Calculations on an O atom (bonded to 1 Ga and 2 Zn; 3.46 Å from the defect) at an O vacancy (charge +2; the missing O was bonded to 3 In and 1 Zn; nearest metals In at 1.8 Å, Zn at 2.2 Å, In at 2.4 Å, In at 2.6 Å and Zn at 3.3 Å) in InGaZnO4 quenched into the amorphous state at 270 K ps⁻¹ with LAK on r²SCAN geometries (remark: such values missed their lab check; a learned potential made the glass; includes a lasting rearrangement of the glass) yield a ¹⁷O quadrupole coupling C_Q (eQV_zz/h) of 4.56 MHz.